At the SevenNet-0 (machine-learned potential) level, Pb substituting for Sn in Ag7Sn [Fm-3m] (1 in 4) shows a substitution energy of 0.43 eV.
At the HSE06 level, TiNbAlN (titanium niobium aluminum nitride) [P-6m2] (remark: doubtful: it includes the strain energy of another functional's geometry) shows an E<sub>f</sub> of -1.06 eV/atom.
At the EAM (force field) level, intermetallic ZrTa<sub>2</sub> [P6<sub>3</sub>/mmc] shows a cell volume per atom of 20.3 Å³ per atom.
According to HSE06, the (11-20) surface of CdIn4Sb4S [R3m] (9.1 Å film) has a calculated lowest direct bandgap of 1.471 eV.
At the r2SCAN level, a neutral oxygen vacancy (3-fold site) in cesium diuranate [C2/m] (33-atom host supercell) shows a largest local magnetic moment (spin contribution) of 0.603 Bohr magnetons.
At the rev-vdW-DF2 level, a neutral carbon vacancy in Sc<sub>4</sub>GaC<sub>2</sub>Sb [P-6m2] (32 atoms per supercell, pure elements as reference) (remark: doubtful: it includes the strain energy of another functional's geometry) shows a formation energy E<sub>f</sub> of 1.85 eV.
At the HSE03 level, the (110) surface of La3ScZn4 [P4/mmm] (4.9 Å film) shows a calculated band gap of 0.00 eV.
At the r2SCAN level, a neutral tungsten vacancy in NbWSiC<sub>3</sub> [P3m1] (24 atoms per supercell, pure elements as reference) shows a formation energy E<sub>f</sub> of 2.90 eV.
According to PBEsol, a neutral H interstitial in InSb2O4Br [P4/mmm] (32-atom cell, from the pure elements) has a formation energy E<sub>f</sub> of 1.44 eV.
According to SevenNet-l3i5 (machine-learned potential), intermetallic Mn<sub>5</sub>Ga<sub>6</sub> [Immm] has an E<sub>f</sub> of -0.17 eV/atom.
At the r2SCAN level, intermetallic HfTi<sub>3</sub>Pt<sub>18</sub>In<sub>2</sub> [I4mm] shows an E<sub>f</sub> of -0.84 eV/atom.
At the r2SCAN level, Ta substituting for V (site 2 of 3) in V5Al [C2/m] (1 in 20) shows a substitution energy of 0.27 eV.